First-principles data

Crystal	Symmetry	System	Method	Calculated widest gap near the Fermi level [eV]	Calculated gap between filled and empty levels [eV]
scheelite-type ZrGeO$_4$	-	Ti at the Ge position, site fraction 1/4	PBEsol0	5.911	5.911
WTeO$_6$	R$\bar{3}$	Nb at the W position, 1 in every 4, with +1% equibiaxial strain parallel to (0001) in the ordered crystal's frame	DFT-PBE	1.561	0.000